Computed values

r²SCAN gives Ti$_4$Ni$_2$Al$_5$ (P2/m) a calculated E$_{gap}$ of 0.00 eV. r²SCAN gives Ba2HgO3 (R-3m) a calculated E$_{gap}$ of 2.68 eV. HSE gives Cs$_2$Ge$_2$Se$_5$ (C2/c) a calculated E$_{gap}$ of 2.70 eV. HSE gives AgAuF$_5$ (P$\bar{1}$) a calculated E$_{gap}$ of 2.48 eV. HSE gives Ag$_3$MnBr$_6$Cl$_2$ (C2/m) a calculated E$_{gap}$ of 0.22 eV. HSE predicts that GdHI (R-3m) has a calculated E$_{gap}$ of 0.00 eV. r²SCAN gives La$_2$AgAu$_4$Al$_3$ (P$\bar{4}$m2) a calculated E$_{gap}$ of 0.00 eV. HSE predicts that Li$_3$ScP$_2$ (P$\bar{3}$m1) has a calculated E$_{gap}$ of 0.44 eV. HSE gives La6FeGe2S14 (P3) a calculated E$_{gap}$ of 2.60 eV. HSE predicts that EuNiGe (P2$_1$/c) has a calculated E$_{gap}$ of 0.00 eV. HSE gives Na3Ca2NbSe6 (C2/m) a calculated E$_{gap}$ of 1.30 eV. HSE gives Sr4YTi5O15 (C2/m) a calculated E$_{gap}$ of 0.00 eV. GW (G₀W₀@r2SCAN) predicts that KF·2H$_2$O (Pmc2$_1$) has a calculated E$_{gap}$ of 9.91 eV. HSE predicts that C8H7Br3N2O3 (P-1) has a calculated E$_{gap}$ of 4.09 eV. HSE predicts that LaCmS$_3$ (Pnma) has a calculated E$_{gap}$ of 1.64 eV. HSE gives LaZn$_3$N$_3$ (P6$_3$/mmc) a calculated E$_{gap}$ of 1.89 eV.